Computed values

Within r2SCAN on HSE06 geometries, the point defect Si_Hf in m-hafnium oxide (charge -1, spin 1/2, about C1 symmetry, nucleus: O with 1 Si at 1.67 Å and 2 Hf at 2.10 to 2.18 Å, 1.67 Å from the atom with the most spin) is found to have a quadrupole coupling eQVzz/h of ¹⁷O of -2.81 MHz and a net spin on the atom (in its Voronoi cell) of 0.052 electrons.

Within LAK on r2SCAN geometries, an O atom (bonded to 2 In and 1 Zn; 1.82 Å from the defect) at interstitial H (charge -1; as a hydroxyl; nearest metals Zn at 2.5 Å, In at 2.7 Å, In at 2.9 Å, Zn at 3.0 Å and In at 3.4 Å) in reduced-density amorphous InGaZnO4 (ρ = 5.24 g cm⁻³) (remark: such values missed their lab check; a learned potential made the glass; the structure isn't a minimum in HSE06; it may ionize in a larger cell; metals trap two of the electrons, and in HSE06 such forms are almost never as stable as charge +1) is found to have a quadrupole coupling C_Q of ¹⁷O of 3.51 MHz.